[PBE] Be2Au (space group Fd-3m, #227): net magnetic moment = 0.00 μB per atom
[r2SCAN] CrMn2SnC (space group P4/mmm): net magnetic moment = 0.00 μB per atom
[r2SCAN] NdOCl (space group P4/nmm, #129) (remark: 4f moments left out): net magnetic moment = 0.00 μB per atom
[r²SCAN+rVV10] Pb4Sn2Ta2O13 (space group Imm2): net magnetic moment = 0.00 μB per atom
[r2SCAN] AuPdBa2 (space group Fm-3m, #225): net magnetic moment = 0.00 μB per atom
[r²SCAN+D4] LuSBr (space group Pmmn, #59): net magnetic moment = 0.00 μB per atom
[r²SCAN+U] CaMn2O5 (space group C2/m): net magnetic moment = 0.00 μB per atom
[r²SCAN+rVV10] In3Rh2Ti3 (space group P-62m, #189): net magnetic moment = 0.00 μB per atom